Computed values

[BEEF-vdW] Y2CI2 in P-3m1: calculated bandgap = 0.6 eV
[HSE] Ti3VO8 in Immm, ε_biax = +1.5% in the (100) plane, all other strains zero: calculated bandgap = 2.3 eV
[HSE] Pt3AlNi4 in Pmm2: calculated bandgap = 0.0 eV
[PBEsol+D3] CuGe2As3 in Cc: calculated bandgap = 0.0 eV
[DSH] Ga5AlN6 in Pmm2: calculated bandgap = 3.8 eV
[GLLB-SC] SrSn3Ti4O12 in Amm2, -1.5% uniaxial strain along [010]: calculated bandgap = 2.3 eV
[HSE06+D3(BJ)] cinnabar (HgS): calculated bandgap = 2.1 eV [lab value: band gap = 2.1 eV (cinnabar (alpha), direct)]
[PBEsol+SOC] FePS4 in C2/m: calculated bandgap = 0.0 eV